rutile SnO2, Sc_Sn defect, charge +1, spin 1, about C2v symmetry, nucleus: Sn with 6 O at 2.06 to 2.08 Å, 3.61 Å from the atom with the most spin, mean of 4 alike by HSE06 (remark: the isotropic part lacks core polarization) => isotropic ¹¹⁹Sn hyperfine coupling constant A_iso 11.9 MHz, anisotropic ¹¹⁹Sn hyperfine coupling constant b (A∥ = a + 2b) -0.63 MHz